Calculated properties

When a surface W atom (bonded to 10 W, and to Cl of the adsorbate; 0.1 Å above the adsorbate-free surface's top heavy atom) beside intact adsorbed HCl on adsorbate-free W (110) facet (coverage 0.88 per nm²) is calculated with r2SCAN+rVV10 (remark: at best metastable, as a reacted form is lower), the shortest W–W bond is 2.74 Å, the longest W–W bond length is 3.18 Å and the distance from surface W to the bonded Cl atom of the adsorbate is 2.67 Å.